Computed values

We ran py-sc-fermi, on r2SCAN's energies with HSE06's band edges on BeCdGe2As4 (space group Pc) (put: acceptor, on: cation, density: saturated, kelvin: 300, level: hse06-edges) (remark: or more) and found that its log10 of the dissolved acceptor concentration in cm⁻³ is 20.7. We ran py-sc-fermi, on r2SCAN's energies with HSE06's band edges on BeZnSn2As4 (space group I-4) (put: In, on: Sn, density: saturated, kelvin: 300, level: hse06-edges) (remark: or more) and found that its log10 of the dissolved acceptor concentration in cm⁻³ is 20.7.